Computed values

Cd5ZnS4Se2 (Pmm2, #25), Al_{Cd} (next to 2 S and 2 Se), 1 in 20 | HSE06 | theoretical largest eigenvalue gap in the neighborhood of the Fermi level: 1.788 eV | theoretical energy of the lowest unoccupied state relative to the highest occupied state: 0.000 eV
Sn3Se4 (R-3m, #166), O_{i}^{×}, 28-atom cell | r²SCAN | electronic density of states near the Fermi level (within about 0.4 eV): 0.340 states/eV per atom